compound & functional & result \\
\hline
a Σ7(123) grain boundary in Ir, second form & PET-MAD (a learned potential) & grain boundary energy per unit area 1.73 J/m^2; GB excess volume 0.388 angstrom \\
Σ13(320) copper grain boundary & r2SCAN & grain boundary energy per unit area 0.849 J/m^2; GB excess volume 0.282 angstrom; specific grain boundary resistance 0.1208 fΩ m² \\
a (21-30) grain boundary in Ru & r2SCAN & grain boundary energy per unit area 1.87 J/m^2; GB excess volume 0.314 angstrom; specific grain boundary resistance 0.6118 fΩ m² \\
Σ = 7 (111) twist boundary in Rh & PET-MAD (a learned potential) & grain boundary energy per unit area 0.649 J/m^2; GB excess volume 0.114 angstrom \\
Σ3(111) GB in pure Mo & LDA (VASP, on a learned potential's structure) & grain boundary energy per unit area 2.05 J/m^2 \\